First-principles data

Compound & Case & Theory & Remark & Log10 of the uptake rate on bare Si over that on Si3N4 (400 °C) & Log10 of the uptake rate on bare Si over that on Si3N4 (500 °C) & Log10 of the uptake rate on bare Si over that on Si3N4 (600 °C) \\
\hline
bare Si(100), with buckled dimers (p(2×2)) versus amorphous Si3N4 with 4.3 NH2 and 4.3 NH per nm² & initial uptake of PCl3 with no inhibitor, precursor at 10 Pa & transition-state theory on optB88-vdW//r2SCAN+rVV10 (no better than guessing on published processes) & r2SCAN+rVV10 missed its lab check on sticking probabilities; first steps on ideal surfaces, not a film's selectivity; one patch of a glass that a learned potential made; the slab has a lower form; this approach missed its lab check on selectivity; uptake on bare Si may be too high & 0.3 & 0.7 & 1.0 \\